First-principles data

Crystal, Symmetry, System, Method, Result
ZrBi, P213, "neutral Bi-on-Zr antisite defect (Bi(Zr)), 32-atom cell", DFT-r2SCAN, N(E) within ~0.4 eV of EF 0.481 states/eV per atom
Ba3FeNb2O9, P-3m1, -, r2SCAN+rVV10, N(E) within ~0.4 eV of EF 0.133 states/eV per atom; spin polarization near EF -97.99 %; max. atomic spin moment ms 3.713 μ_B
MnP-type PdSi, Pnma, -, DFT (LDA), N(E) within ~0.4 eV of EF 0.282 states/eV per atom
MgLa2Zn4In3, C222, "Au-on-In substitution (Au(In)) (4-fold site), 1 in 9", DFT-r2SCAN, N(E) within ~0.4 eV of EF 0.428 states/eV per atom
Hf4SiC2, P21/m, -, DFT-HSE06, N(E) within ~0.4 eV of EF 0.297 states/eV per atom
Hf3Zr2CN4, C2/m, "W-on-Zr substitution (W(Zr)), 1 in 6", DFT-HSE06, N(E) within ~0.4 eV of EF 0.261 states/eV per atom
PtPd3Al3Ge, R3, -, DFT-HSE06, N(E) within ~0.4 eV of EF 0.215 states/eV per atom
La4AgAu3Si4, Imm2, -, DFT-PBEsol, N(E) within ~0.4 eV of EF 0.571 states/eV per atom; Γ-point frequency of the computational cell's topmost phonon branch 313.4 cm-1
L10 CoPt, P4/mmm, "Ta substituting for Co, 1 in 16", DFT-PBEsol, N(E) within ~0.4 eV of EF 1.135 states/eV per atom; spin polarization near EF -57.02 %; total magnetic moment per cell 32.25 μ_B; max. atomic spin moment ms 1.903 μ_B
BaAuGe, P213, "Al substituting for Ge, 1 in 8", DFT-r2SCAN, N(E) within ~0.4 eV of EF 0.449 states/eV per atom
VMo2, I4/mmm, -, WC, N(E) within ~0.4 eV of EF 0.592 states/eV per atom
Sn2CdHgS4, P2/m, -, TASK, N(E) within ~0.4 eV of EF 0.168 states/eV per atom